First-principles data

- amorphous oxide with a metal composition of In:Ga:Zn = 3:2:1, In atom (bonded to 6 O; to 5 O without the defect; 2.69 Å from the defect) at interstitial H (charge +1; as a hydroxyl; nearest metals Ga at 2.4 Å, Zn at 2.7 Å, In at 2.7 Å, Ga at 2.8 Å and In at 3.2 Å): DFT (r2SCAN) (remark: not checked against measurements; a learned potential made the glass; without the cell's charged background, about 0.2 eV higher per unit of positive charge; with the core hole its sign may differ) initial-state In 1s core-level binding energy shift relative to the In average in the defect-free film 0.16 eV, In 1s BE shift (initial state only, same atom, defective minus pristine) 0.17 eV
- reaction HfCpNCl2* → HfNCl2* + (Cp)* on Hf/N-terminated HfN(100): rev-vdW-DF2 (remark: this method puts whole depositions too far uphill) reaction energy relative to isolated adsorbed species, without coadsorbate interactions -0.18 eV
- gaseous SnMe2(OMe)2, name: dimethoxodimethyltin: binary-encounter-Bethe (BEB) theory on G0W0 levels//ωB97X-D3(BJ) (remark: not checked against measurements) electron energy at the ionization cross section maximum 76 eV
- theta-alumina, oxygen-site nitrogen adjacent to aluminum-site silicon (N(O)–Si(Al)), O site with CN = 4, q = 0, Cs defect geometry: RPBE at r²SCAN's lattice N–Si bond length at the defect 1.677 Å
- 3C-silicon carbide, carbon-site gold (Au(C)), 1E20 defects/cc, defect charge +1, free-carrier scattering off: HSE06 (partly with r²SCAN force constants) + T-matrix and Boltzmann transport (remark: the same calculation in r2SCAN missed its lab check on dopants that give free carriers; the defect's scattering is probably a little low; rough, as its electronic state depends on the k-points; the force constants are rough) mean defect scattering rate of 2 THz phonons 14 ns⁻¹, mean defect scattering rate of 3 THz phonons 710 ns⁻¹, mean defect scattering rate of 4 THz phonons 54 ns⁻¹, mean defect scattering rate of 6 THz phonons 64 ns⁻¹, mean defect scattering rate of 8 THz phonons 140 ns⁻¹, mean defect scattering rate of 12 THz phonons 140 ns⁻¹
- a-In-Zn-O (cation ratio In:Zn = 1:3), O atom (bonded to 4 Zn; 2.52 Å from the defect) at interstitial H (charge -1; as a hydroxyl; nearest metals Zn at 2.2 Å, Zn at 2.4 Å, Zn at 2.5 Å, Zn at 2.5 Å and Zn at 2.6 Å): DFT (r2SCAN) (remark: not checked against measurements; a learned potential made the glass; it may ionize in a larger cell; metals trap two of the electrons, and in HSE06 such forms are almost never as stable as charge +1; without the cell's charged background, about 0.2 eV higher per unit of positive charge; with the core hole its sign may differ) initial-state O 1s core-level binding energy shift relative to the O average in the defect-free film -0.37 eV, O 1s BE shift (initial state only, same atom, defective minus pristine) 0.00 eV
- rutile TiO2 [P42/mnm], Os on Ti's site, charge +3, spin 1/2, about D2h symmetry, nucleus: Ti with 6 O at 1.91 to 2.09 Å, 3.64 Å from the atom with the most spin, mean of 4 alike: hybrid DFT (HSE06) (remark: hardly checked against measurements for such a metal) principal value of A(⁴⁷Ti) with the smallest magnitude -2.40 MHz, intermediate-magnitude principal value of the ⁴⁷Ti hyperfine tensor -2.45 MHz, principal value of A(⁴⁷Ti) with the largest magnitude -3.62 MHz, core-polarization (CP) term of the ⁴⁷Ti contact hyperfine interaction 0.22 MHz
- (0001) surface of InN, hydrogen-terminated away from the reaction site, reaction AlCl3(g) + NH2* → NH(AlCl2)* + HCl(g) (exchange with a surface group; the two bonds swap partners) at a surface In atom, 0.75 ML H coverage, H on an adjacent In, 1.30 nm² surface cell: r²SCAN+rVV10 (remark: other bonds change too; the surface rearranged as it relaxed) change in zero-point energy from the separated reactants to the separated products -0.16 eV
- monoclinic zirconia, zirconium-site silicon adjacent to zirconium-site yttrium (Si(Zr)–Y(Zr)), charge 0, spin 1/2, about C1 symmetry, nucleus: Zr with 7 O at 2.03 to 2.28 Å, 4.24 Å from the atom with the most spin: hybrid DFT (HSE06) (remark: a lower, rearranged state exists; the isotropic part lacks core polarization) axial hyperfine parameter b of ⁹¹Zr (defined by A∥ = a + 2b) -5.84 MHz
- amorphous oxide with a metal composition of In:Ga:Zn = 1:4:1, H atom (of a hydroxyl; nearest O at 0.981 and 1.97 Å; its O has Ga at 1.93 Å (which has 4 O), Zn at 1.95 Å (4 O)) at an O vacancy holding two H (charge +2; as one H on metal and a hydroxyl; the missing O was bonded to 2 Ga and 1 Zn; nearest metals Ga at 1.9 Å, Ga at 2.2 Å, Zn at 2.6 Å, Ga at 3.0 Å and Ga at 3.6 Å): DFT (r2SCAN) (remark: such values missed their lab check, which had only other elements; a learned potential made the glass) nuclear quadrupole coupling constant C_Q of ²H 0.248 MHz, asymmetry parameter of the nuclear quadrupole interaction 0.06
- cubic CoSi (cobalt monosilicide) [P213], freestanding 0.76-nm-thick (111)-oriented thin film, 12 atomic layers, inequivalent faces, top face Co-terminated and cut 0.71 Å above the next Si layer, with an ordered Cl overlayer of 3 atoms/nm² on the top face: DFT (r2SCAN) (remark: magnetic here, unlike the bulk, perhaps spuriously) relaxed interlayer spacing d_1,2 (layers numbered from the top) 0.528 Å, relaxed interlayer spacing d_2,3 (layers numbered from the top) 0.812 Å, relaxed interlayer spacing d_3,4 (layers numbered from the top) 0.852 Å
- aqueous cleavage of the Si-C bond of Si(OH)-CH2 at a corner of the cage Si4(CH2)6, whose other corners bear H (a cluster model of SiC) by water, 3 additional explicit waters, pure water, dissociative mechanism: ωB97M-V/SMD//B3LYP-D4 (remark: this method missed its lab check; no saddle was found, so a constrained structure stands in for it) ΔEel(TS2, Si–O formation) vs. separated reactants 66.6 kJ/mol
- Si2Cl6 adsorbed on hydroxylated monoclinic HfO2(001), with 7.6 bridging OH per nm², coverage 0.95 per nm², intact: r²SCAN+rVV10 (remark: partly dissociated, with a bond stretched by over 18%) net charge of the adsorbed species by Bader partitioning 0.07 e, adsorbate-induced shift of the vacuum level 0.51 eV
- P-for-Mo substitution in a freestanding 2H-phase MoS2 monolayer: dielectric-dependent range-separated hybrid r²SCAN most stable charge state for EF at midgap 0.00 e, upper limit of the stable charge-state range 1 e, lower limit of the stable charge-state range -1 e
- interstitial H near the interface of SiO2 on relaxed Si0.5Ge0.5(001), Si0.5Ge0.5 side of interface 1, 8.6 Å in, coordinated by 2 Si when charged +1 and by 1 Si when charged -1: HISS (remark: one site in one model; the same calculation in HSE06 missed its lab check) effective electron correlation energy, U_eff, of the defect in charge state 0 -0.51 eV
- W(NtBu)2(NMe2)2 adsorbed on a free monolayer of WSe2, molecular adsorption, coverage 0.66 nm⁻²: ωB97M-V//r²SCAN+rVV10 (remark: not checked against measurements) energy of adsorption, negative when adsorption is favorable -1.01 eV
- short-circuited TiN(111)/Pca2_1-ZrO2(001)/TiN(111) heterostructure with each electrode terminated by its Ti plane, 8 cation planes thick, rock-salt TiN strained to fit the film, abrupt single-domain model, polarization counted from cubic fluorite, with 1 O added for each outermost cation at its top interface, polarized away from the top interface: r²SCAN+rVV10 (remark: not checked against measurements) out-of-plane polarization at the film center normalized to the bulk value 82 %
- Al* on Rh(211) with 5.6 pre-adsorbed Al* per nm², 1.78 nm² surface supercell: r²SCAN+rVV10//rev-vdW-DF2 (remark: the same calculation in rev-vdW-DF2 missed its lab check on clean surfaces; the slab's lower magnetic state isn't used) formation energy with respect to Al(s) -1.46 eV
- cubic yttrium oxide [Ia-3], yttrium-site hafnium adjacent to yttrium-site hafnium (Hf(Y)–Hf(Y)), charge -1, spin 1/2, on the Y site with 6 O at a mean 2.28 Å and the Y site with 6 O at a mean 2.28 Å, about C1 symmetry, nucleus: Y with 6 O at 2.22 to 2.40 Å, 3.8 Å from the atom with the most spin: hybrid DFT (HSE06) site spin magnetisation (Voronoi-cell integration) 0.146 electrons, atomic s spin population ρs (PAW sphere) 0.006 electrons, local p-channel spin population (PAW-sphere projection) 0.023 electrons, Nd↑ − Nd↓ in the atom's PAW sphere 0.066 electrons, atomic f spin population ρf (PAW sphere) 0.004 electrons
- lone Ti adatom on stepped Hf(0001) at the B step (triangular microfacet): transition-state theory on r²SCAN+rVV10 with PBEsol's prefactor (remark: this method missed its lab check on barriers; functionals disagree on its spin; the slab's magnetism may be an artefact) Γ_hop per path for step descent at 25 °C 3.8e-09 s⁻¹, Γ_hop per path for step descent at 100 °C 5.3e-05 s⁻¹, Γ_hop per path for step descent at 250 °C 2.8 s⁻¹, Γ_hop per path for step descent at 400 °C 1200 s⁻¹
- tetragonal strontium titanate, titanium-site technetium (Tc(Ti)), charge +2, spin 1/2, about C1 symmetry, nucleus: O with 1 Tc at 1.87 Å, 1 Ti at 2.13 Å and 2 Sr at 2.73 to 2.75 Å, 1.87 Å from the atom with the most spin: hybrid DFT (HSE06) (remark: some of the distortion may be the host's own; the sign means little, as η is near 1) nuclear quadrupole coupling constant of ¹⁷O 2.95 MHz, nuclear quadrupole coupling asymmetry η 0.93
- borophosphosilicate glass with three B and two P to 14 Si (modelled as Si28B6P4O75), reaction P-O + H2S → P-SH + H-O of one molecule with one P-O bond, lowest found in a search over such bonds: rev-vdW-DF2 on r²SCAN+rVV10 geometries (remark: the same calculation in r2SCAN+rVV10 missed its lab check on reaction energies; the glass is a bond-switching model) product-state energy with the free molecule plus empty glass as the zero of energy (negative = more stable) -0.05 eV
- the gas-phase protolysis ScBr3 + PH3 → Sc(PH2)Br2 + HBr: r²SCAN-D4//ωB97X-D3(BJ) (remark: the same calculation in ωB97M-V missed its lab check on transition metals' reaction enthalpies) 298 K reaction enthalpy 156.9 kJ/mol
- solid Ag3(C5HF6N2)3 (C5HF6N2 has SMILES FC(F)(F)c1cc(C(F)(F)F)[n-]n1), molecular solid, space group P-1, 2 f.u. per primitive cell, ordered approximation to the disordered crystal: rev-vdW-DF2 average Ag–N bond length 2.084 Å, shortest intermolecular F···F distance 2.70 Å, shortest intermolecular fluorine–carbon contact distance 3.02 Å, shortest intermolecular fluorine–hydrogen contact distance 2.60 Å, shortest intermolecular Ag···Ag distance 3.08 Å
- MgZnO2:In (space group Pmc2₁) with In substituting 6.25% of Mg, [In_Mg] = 1.3×10²¹ cm⁻³, long-range-ordered alloy, regularly spaced neutral dopants, constrained to the pristine r2SCAN cell, no SO coupling: LAK on r²SCAN geometries (remark: not checked against measurements) Fermi energy measured from the bottom of the conduction band in the dopant-free host with as many added electrons and a uniform neutralizing background 1.086 eV
- SiHI2 on silicon-terminated CoSi2(111) with a pre-existing N,N′-diisopropylacetamidinate (iPr-amd) coverage of 1.3 per nm², 1.49 nm² cell, iPr-amd: N,N'-diisopropylacetamidinate: rev-vdW-DF2 net charge of the adsorbed species by Bader analysis -0.29 e, Δφ on adsorption 0.42 eV, highest adsorbate normal-mode frequency (harmonic approximation) 2040 1/cm
- HfZrO4 (HZO) [Pc], zirconium-site yttrium (Y(Zr)), polar orthorhombic phase, Hf and Zr in alternate (001) planes, charge 0, spin 1/2, about C1 symmetry, nucleus: O with 2 Hf at 2.11 to 2.16 Å, 1 Y at 2.38 Å and 1 O at 2.39 Å, with the most spin: r²SCAN on HSE06 geometries (remark: a lower, rearranged state exists; in a test radical the isotropic part was over 25% off the all-electron value) ¹⁷O A_iso -76.5 MHz, ¹⁷O dipolar hyperfine coupling T (A∥ = a_iso + 2T) -88.4 MHz
- wurtzite GaN [P63mc], K on Ga's site, charge +1, spin 3/2, about Cs symmetry, nucleus: Ga with 4 N at 1.93 to 1.95 Å, 1.95 Å from the atom with the most spin: PBEsol on HSE06 geometries (remark: a state with opposed spins is lower; the ground state is unsure; the isotropic part lacks core polarization) gallium-69 contact hyperfine constant -23.7 MHz, ⁶⁹Ga anisotropic hyperfine parameter b (A∥ = a + 2b) -0.47 MHz
- a-Ga-Zn-O (cation ratio Ga:Zn = 5:1), O atom (bonded to 3 Ga; 3.84 Å from the defect) at interstitial H (charge +1; as a hydroxyl; nearest metals Ga at 2.3 Å, Zn at 2.4 Å, Zn at 2.8 Å, Ga at 3.0 Å and Ga at 3.3 Å): DFT (r2SCAN) (remark: not checked against measurements; a learned potential made the glass; without the cell's charged background, about 0.2 eV higher per unit of positive charge; with the core hole its sign may differ) initial-state O 1s core-level binding energy shift relative to the O average in the defect-free film 0.14 eV, O 1s BE shift (initial state only, same atom, defective minus pristine) 0.26 eV
- hydroxyl-covered wurtzite-type ZnO(0001) bearing 5.6 bridge-bonded OH groups per square nanometer, surface Zn atom (bonded to 4 O, and to O of the adsorbate; 1.1 Å below the adsorbate-free surface's top heavy atom) beside the adsorbed product of the step OH* + H2O2 → OOH* + H2O, adsorbate coverage of 0.92 per nm²: HSE06 ΔSCF on r²SCAN+rVV10 geometries (remark: the slab has an unscreened polarization field; the slab's own field lowers the top's lines by roughly 0.2 eV against the substrate's; the product may have lower forms) ΔBE(Zn 2p3/2) vs. the substrate peak 0.36 eV
- hydroxylated (101) face of α-cristobalite SiO2 with 4.9 OH nm⁻² present as single silanols, band of the O-H stretch of hydrogen-bonded OH bonded to Si (one mode per cell) at the reacting site before the step Zn-O-H* + HfCl4 → Zn-O-HfCl3* + HCl (earlier: ZnMe2 binds at O-H and loses Me as CH4, then H2O replaces the grafted group's Me with OH, releasing CH4), 1.6 nm² supercell: r²SCAN+rVV10 (remark: such values missed their lab check in r2SCAN+rVV10) harmonic vibrational wavenumber ν̃ 2988 1/cm, ω_harm (D in place of H) 2187 1/cm
- an O vacancy with added NH near the interface of monoclinic HfO2(001) on amorphous SiO2, 0.7 Å into the monoclinic HfO2 from interface 1: HISS (remark: one site in one model; the same calculation in HSE06 missed its lab check) defect level (+2/0) measured from the valence band edge of monoclinic HfO2 2.71 eV